Calculated properties

wurtzite CdSe [P63mc] (uniaxial strain ε = -1.5% along [11-20]) was studied in DD-r2SCANH, where its calculated minimum direct band gap equals 1.621 eV. Measurements on unstrained CdSe (hexagonal, P63mc) find a band gap of 1.74 eV.
zinc-blende BeS [F-43m] (+1% uniaxial strain along [001]) was studied in M06-SX, where its calculated minimum direct band gap equals 7.157 eV, its strain energy E_s equals 0.545 meV atom⁻¹ and its uniaxial stress (tension positive) equals 1.367 GPa.
Within CAM-B3LYP, ordered LiSrP0.5As0.5 [P-6m2] is found to have a calculated minimum direct band gap of 4.712 eV.
ordered In0.375Ga0.625Se0.625S0.375 [P3m1] (1 GPa) was studied in HSE06+D3(BJ), where its calculated minimum direct band gap equals 1.637 eV.
LuSc3S4F4 [I4mm] was studied in LDA, where its calculated minimum direct band gap equals 0.513 eV.
Within r2SCANh, K2HgSnSe4 [I-42m] (+3% biaxial strain in the (001) plane, other dimensions held) is found to have a calculated minimum direct band gap of 2.543 eV, a strain energy E_s of 7.361 meV atom⁻¹ and a mean in-plane stress σ_∥ (positive = tensile) of 1.309 GPa.
FeSi2 [P42/mnm] (on the lattice of FeGe2) was studied in evGW0@r2SCAN, where its calculated minimum direct band gap equals 1.001 eV. Experiment gives unstrained FeSi2 (beta, Cmce) a smallest direct gap of 0.85 eV (optical).
Within HSE06+D3, LiYCl4 [C2/m] (uniaxial strain ε = -1% along [010]) is found to have a calculated minimum direct band gap of 5.297 eV, a strain energy E_s of 0.422 meV atom⁻¹ and a uniaxial stress (tension positive) of -0.500 GPa.